Computed values

* (331)-oriented cubic As6 Ga8 Pb1 Te1 surface (F-43m): DFT-r2SCAN surface energy 0.62 J/m2
* (10-13)-oriented hexagonal P1 Sb1 Zr2 surface (P63/mmc): DFT-r2SCAN surface energy 1.44 J/m2